DFT results

| Crystal | System | Functional | Remark | Result |
|---|---|---|---|---|
| amorphous Si3N4 with 4.3 NH2 and 4.3 NH per nm² | dicarbonyl(methylcyclopentadienyl)(nitrosyl)molybdenum adsorbed, 1.16 nm² cell | transition-state theory on r²SCAN+rVV10 | not checked against measurements; one patch of a glass that a learned potential made; the slab has a lower form | Arrhenius activation energy E_a,des for desorption of the intact molecule, T = 250 °C 0.76 eV; lg(A/s⁻¹) for desorption of the undissociated molecule, T = 250 °C 18.1; log10 of the molecular desorption rate constant in s⁻¹ at 150 °C 9.0; log10 of the molecular desorption rate constant in s⁻¹ at 250 °C 10.7; log10 of the molecular desorption rate constant in s⁻¹ at 350 °C 11.9; log10 of the molecular desorption rate constant in s⁻¹ at 450 °C 12.7 |
| methylated a-SiO2 (SiOCH model) with 2.8 Si-CH3 and 1.4 OH per nm² | benzenethiol adsorbed, surface cell area 1.45 nm² | transition-state theory on rev-vdW-DF2//r²SCAN+rVV10 | not checked against measurements; one patch of a glass that a learned potential made; the slab may have a lower form | Arrhenius activation energy E_a,des for desorption of the intact molecule, T = 250 °C 0.66 eV; log10 of the molecular desorption rate constant in s⁻¹ at 150 °C 9.1; log10 of the molecular desorption rate constant in s⁻¹ at 250 °C 10.6; log10 of the molecular desorption rate constant in s⁻¹ at 350 °C 11.6; log10 of the molecular desorption rate constant in s⁻¹ at 450 °C 12.3 |
| bare Co(0001) slab | MoO2Cl2 adsorbed on a full inhibitor layer of aniline (bound by aniline → C6H6N* + ½ H2; 2.0 per nm²), surface cell area 1.47 nm² | transition-state theory on r²SCAN+rVV10 | not checked against measurements; the inhibitors move aside, over an unknown barrier; with estimated vibrations | Arrhenius activation energy E_a,des for desorption of the intact molecule, T = 400 °C 1.80 eV; lg(A/s⁻¹) for desorption of the undissociated molecule, T = 400 °C 17.2; log10 of the molecular desorption rate constant in s⁻¹ at 250 °C -0.2; log10 of the molecular desorption rate constant in s⁻¹ at 400 °C 3.7; log10 of the molecular desorption rate constant in s⁻¹ at 550 °C 6.2 |
| bare Mo(110) slab | MoCl5 adsorbed on a full inhibitor layer of pentanenitrile (bound by BuCN → C5H8N* + ½ H2; 2.6 per nm²), surface cell area 1.54 nm² | transition-state theory on r²SCAN+rVV10 | not checked against measurements; with estimated vibrations | Arrhenius activation energy E_a,des for desorption of the intact molecule, T = 400 °C 2.30 eV; lg(A/s⁻¹) for desorption of the undissociated molecule, T = 400 °C 18.1; log10 of the molecular desorption rate constant in s⁻¹ at 250 °C -4.2; log10 of the molecular desorption rate constant in s⁻¹ at 400 °C 0.8; log10 of the molecular desorption rate constant in s⁻¹ at 550 °C 3.9 |
| amorphous HfO2 film surface with an areal OH density of 6.7/nm² | methoxo(methyl)bis(methylcyclopentadienyl)hafnium adsorbed on a full inhibitor layer of aniline (bound by aniline + OH* → C6H6N* + H2O; 4.2 per nm²), surface cell area 1.19 nm² | transition-state theory on optB88-vdW//r²SCAN+rVV10 | not checked against measurements; one patch of a glass that a learned potential made; with estimated vibrations | Arrhenius activation energy E_a,des for desorption of the intact molecule, T = 250 °C 0.90 eV; log10 of the molecular desorption rate constant in s⁻¹ at 150 °C 8.0; log10 of the molecular desorption rate constant in s⁻¹ at 250 °C 10.1; log10 of the molecular desorption rate constant in s⁻¹ at 350 °C 11.5 |
| bare Ru(0001) slab | MoCl5 adsorbed on a full inhibitor layer of acetylacetone (enol) (bound by Hacac → C5H7O2* + ½ H2; 2.5 per nm²), less one molecule per cell,, surface cell area 1.57 nm² | transition-state theory on r²SCAN+rVV10 | not checked against measurements; with estimated vibrations | Arrhenius activation energy E_a,des for desorption of the intact molecule, T = 400 °C 3.55 eV; lg(A/s⁻¹) for desorption of the undissociated molecule, T = 400 °C 18.6; log10 of the molecular desorption rate constant in s⁻¹ at 250 °C -15.6; log10 of the molecular desorption rate constant in s⁻¹ at 400 °C -8.0; log10 of the molecular desorption rate constant in s⁻¹ at 550 °C -3.2 |
| bare W(110) slab | chlorotrimethylsilane adsorbed, surface cell area 1.13 nm² | transition-state theory on r²SCAN+rVV10 | - | Arrhenius activation energy E_a,des for desorption of the intact molecule, T = 250 °C 0.71 eV; lg(A/s⁻¹) for desorption of the undissociated molecule, T = 250 °C 15.9; log10 of the molecular desorption rate constant in s⁻¹ at 150 °C 7.5; log10 of the molecular desorption rate constant in s⁻¹ at 250 °C 9.1; log10 of the molecular desorption rate constant in s⁻¹ at 350 °C 10.2; log10 of the molecular desorption rate constant in s⁻¹ at 450 °C 10.9 |
| bare Cu(111) | 1,2,4-triazole adsorbed, 0.88 nm² cell | transition-state theory on rev-vdW-DF2//r²SCAN+rVV10 | this method missed its lab check on desorption | Arrhenius activation energy E_a,des for desorption of the intact molecule, T = 250 °C 0.65 eV; log10 of the molecular desorption rate constant in s⁻¹ at 150 °C 8.7; log10 of the molecular desorption rate constant in s⁻¹ at 250 °C 10.2; log10 of the molecular desorption rate constant in s⁻¹ at 350 °C 11.2; log10 of the molecular desorption rate constant in s⁻¹ at 450 °C 11.9 |